{"formula": "ZnCdSn2S2Cl4", "sg": "C2/m", "xc": "MS-B86bl", "remark": "doubtful: it includes the strain energy of another functional's geometry", "ΔE_mix vs. Cmcm CdSnSCl2 and Cmcm ZnSnSCl2 [meV atom⁻¹]": -3.020}